First-principles data

| Compound | Space group | System | Method | Result |
|---|---|---|---|---|
| Na3In3Ga2N6 | P-6 | - | SevenNet-l3i5 (machine-learned potential) | K0 64 GPa |
| ordered AlP₀.₂As₀.₈ | R3̄m, no. 166 | ε = +3.6% along [0001], all other strain components zero | r2SCAN meta-GGA | theoretical band gap 0.00 eV |
| Rb₂NaFeBr₆ | Immm, no. 71 | 120° spin-spiral state | B3LYP | theoretical band gap 2.51 eV |
| NaLiBeGeSe₄ | I4̄, no. 82 | [001] axis strained uniaxially by +0.5% | HSE06 hybrid DFT | theoretical minimum direct band gap 3.461 eV; reciprocal of the direction-averaged inverse hole effective mass 0.613 m_0; ΔE vs. the undeformed cell 0.023 meV/atom; σ (uniaxial, tension positive) 0.082 GPa |
| LiNbSe₃ | R3̄, no. 148 | - | SCAN+rVV10 | reciprocal of the direction-averaged inverse hole effective mass 0.613 m_0 |
| Zr₂N₂Te | Immm, no. 71 | +1% biaxial strain parallel to (001) | SOGGA11 | strong-absorption onset (α = 10 μm⁻¹) 2.327 eV; reflectance at 589 nm 35.01 %; real part of the complex refractive index at 589 nm 3.890; Im(ñ) at 589 nm 0.174; real part of the complex refractive index at 193 nm 2.249; Im(ñ) at 193 nm 1.620 |
| ZrV₂SiC₄ | P3m1, no. 156 | - | MS2 | D(E) averaged from about 0.2 eV below to about 0.2 eV above EF 0.594 states/eV per atom |
| C₁₆H₁₂N₈Se₂ | P1̄, no. 2 | - | r2SCAN+D3(BJ)-ATM | average volume per atom 10.6 A^3/atom |